{"formula": "antiparallel AbC BaaB stacking of a GaSe-prototype AlSe layer on a SnS2 layer", "case": "stacking written from the bottom layer up, anion sites capitalized, lattice mismatch fully accommodated by strain", "xc": "r2SCAN+rVV10", "remark": "not checked against measurements", "energy relative to AbC AccA stacking [meV per unit cell]": 4.95, "vdW gap d_vdW (atomic plane to atomic plane) [Å]": 3.230, "dipole potential step (upper vacuum relative to lower vacuum) [mV]": 59.4, "interlayer C-mode frequency (rigid-layer approximation) [1/cm]": 15.6, "ω_LBM (rigid layers) [1/cm]": 29.9, "interlayer charge transfer (electrons moved from the lower to the upper layer) [×10¹² cm⁻²]": -1.77}
{"formula": "bilayer of GaSe-type GaInSe2 (Se-Ga-In-Se from the bottom) on SnSe2 in AbC CbbC stacking", "case": "stacking written from the bottom layer up, anion sites capitalized, lattice mismatch fully accommodated by strain", "xc": "optB86b-vdW", "remark": "not checked against measurements; sensitive to the choice of valence shells", "energy relative to AbC AccA stacking [meV per unit cell]": 84.78, "vdW gap d_vdW (atomic plane to atomic plane) [Å]": 3.788}
{"formula": "a bilayer of GaSe-type Ga2SSe (S-Ga-Ga-Se from the bottom) on SnS2 in AbC CbbC stacking", "case": "sites lettered from the bottom, anions in capitals, strained to a common lattice", "xc": "HSE06-D3(BJ) on r2SCAN+rVV10 geometries", "remark": "not checked against measurements; sensitive to the layer spacing, which this method didn't relax", "energy relative to AbC AccA stacking [meV per unit cell]": 101.09}